| formula | symmetry | case | theory | remark | result |
|---|---|---|---|---|---|
| orthorhombic Pt3Mg3Sn2 | Pmm2 | - | DFT-PBE | - | enthalpy of formation -0.51 eV atom⁻¹ |
| molybdenum diselenide (MoSe2) | - | two-dimensional structure | DFT-PBEsol | - | average in-plane Young's modulus of the sheet 115.1 N/m |
| ZrSnHf2Si2O12 | C2 | -2% uniaxial strain along [010] | DFT-PBE | doubtful | reciprocal of the direction-averaged inverse hole effective mass 3.065 mₑ |
| monoclinic Pt4Si3Ge | Pm | (001)-plane biaxial strain: +1.5% | DFT (r2SCAN) | - | a 5.754 Å; b lattice parameter 3.678 Å; unit-cell parameter c 5.931 Å; mass per unit volume 12.40 g/cm³; avg. NN distance rNN 2.428 Å; d_min(Pt–first shell) 2.404 Å |